Calculated properties

Crystal & Symmetry & Functional & Remark & Formation energy referenced to the Fm-3m phases of KI and KH [meV atom⁻¹] \\
\hline
K$_2$HI & No. 123 & PBEsol & doubtful: the cell and its end members may not have kept one structure & 124.7 \\